## gaseous Zr(OMe)3(OSiMe3)⁻, doublet, anion of: trimethoxo(trimethylsiloxo)zirconium
ωB97X-D3(BJ) results
remark: the ion is at best metastable
shortest Zr–O bond length (central atom to ligand): 1.993 Å
longest Zr–O distance from the central atom to a ligand: 2.048 Å
min ∠O-Zr-O: 91 deg
widest O–Zr–O angle: 157 deg